clean CoSi2(111) surface with Si–Co–Si trilayer termination, O atom (bonded to S) of intact adsorbed SOCl2, surface coverage 0.91 nm⁻² by RPBE ΔSCF on r2SCAN+rVV10 geometries (remark: its lab check passed, but had no case like this; at best metastable, as a reacted form is lower) -> core-level O 1s binding energy (from the Fermi level, calibrated to one measured line) 530.63 eV
α-cristobalite SiO2(101) with a single-silanol density of 4.9 nm⁻², band of the Si-O stretch of OH bonded to In and Si (mixed with the motion of the slab's own bonds; one mode per cell) at the reacting site after the step O-H* + InMe3 → O-InMe2* + CH4, 1.6 nm² supercell by GGA-PBEsol (remark: not checked against measurements; the product may have lower forms; rough, from few k-points) -> infrared intensity (per cell, summed over both in-plane directions) 190 km/mol
an adlayer of CH3O on Mo(321), 1.11 nm² cell by optB88-vdW//rev-vdW-DF2 (remark: the surface itself rearranges; a forced packing, past saturation) -> mean formation energy per adsorbate (16.2 per nm², against CH4(g), H2O(g) and H2(g)) 0.90 eV
aqueous [Ba(NH3)(OH)(H2O)6]⁺, distorted square antiprismatic, singlet by ωB97M-V/SMD//B3LYP-D4 with no outer waters -> HOMO energy -10.034 eV, LUMO energy (may be a diffuse state) 0.284 eV, continuum solvation energy -317.8 kJ/mol, dipole moment (about the center of mass) 9.39 D